| Compound | Space group | Case | Theory | Remark | Result |
|---|---|---|---|---|---|
| CsAgMgTe2 | I-4m2 | +1.5% uniaxial strain along [100] | PBEsol+D3(BJ)-ATM | - | softest optical mode frequency at q = 0 (negative if unstable) 49.94 1/cm; average ε∞ 6.648; long-wavelength refractive index n∞ averaged over polarisation directions 2.578 |
| Pd2Cl5F3 | Cm | - | DFT-r2SCAN | - | softest optical mode frequency at q = 0 (negative if unstable) 68.22 1/cm |
| K2LiSb | F-43m | - | DFT-PBEsol | - | softest optical mode frequency at q = 0 (negative if unstable) 92.65 1/cm; ne − no 0.000 |
| Zr3CN2 | P-3m1 | - | DFT-PBEsol | - | softest optical mode frequency at q = 0 (negative if unstable) 140.8 1/cm; ρab (phonon-limited, 300 K) 13.74 μΩ·cm; c-axis electron-phonon resistivity at 300 K 13.05 μΩ·cm; electron-phonon coupling strength λ 0.590; electron mean free path λ (300 K) 6.737 nm |
| InAu2Sb | Pm | +1.5% uniaxial strain along [010] | DFT-HSE06 | doubtful: it relaxed to a cell whose proportions differ from the given one's by over 8% | softest optical mode frequency at q = 0 (negative if unstable) 40.22 1/cm |
| W2TiC2Si | Amm2 | - | MACE-MPA-0 (machine-learned potential) | - | softest optical mode frequency at q = 0 (negative if unstable) 58.50 1/cm |
| YRh2Sn | I4/mmm | +1.5% shear strain between [110] and [001] | DFT-PBEsol | - | softest optical mode frequency at q = 0 (negative if unstable) 123.7 1/cm |
| Ba2ZnO3 | Pnma | on the lattice of Sr2ZnO3 | DFT-PBEsol | - | softest optical mode frequency at q = 0 (negative if unstable) 50.85 1/cm |
| TaAlB4 | P6/mmm | - | DFT-HSE06 | - | softest optical mode frequency at q = 0 (negative if unstable) 153.7 1/cm |
| Na2LaO6I | R-3 | +2% biaxial strain in the (11-20) plane, other dimensions held | DFT-PBEsol | - | softest optical mode frequency at q = 0 (negative if unstable) 71.97 1/cm; average ε∞ 3.734; long-wavelength refractive index n∞ averaged over polarisation directions 1.932 |
| CaGeCl4 | C2/m | - | r²SCAN+rVV10 | - | softest optical mode frequency at q = 0 (negative if unstable) -97.92 1/cm |
| WO3 | Im-3 | - | DFT-PBEsol | - | softest optical mode frequency at q = 0 (negative if unstable) -271.8 1/cm |
| Bi2OS2 | Ibam | +3% shear strain between [100] and [001] | DFT-PBEsol | - | softest optical mode frequency at q = 0 (negative if unstable) 25.20 1/cm; average ε∞ 14.94; long-wavelength refractive index n∞ averaged over polarisation directions 3.866 |
| CsAu2RhCl6 | R-3 | at 6 GPa | DFT-HSE06 | - | softest optical mode frequency at q = 0 (negative if unstable) 33.46 1/cm |
| CdZnSSe | P6_3mc | - | DFT-r2SCAN | - | softest optical mode frequency at q = 0 (negative if unstable) 32.66 1/cm; directionally averaged lattice thermal conductivity κL at 300 K 9.759 W/m·K; κL (⊥ c, 300 K) 10.71 W/m·K; c-axis phonon thermal conductivity κph at T = 300 K 7.851 W/m·K; directionally averaged lattice thermal conductivity at 300 K without isotope scattering 10.19 W/m·K |
| BeSe | P4/nmm | -0.5% uniaxial strain along [100] | r²SCAN+D3(BJ) | - | softest optical mode frequency at q = 0 (negative if unstable) 138.2 1/cm |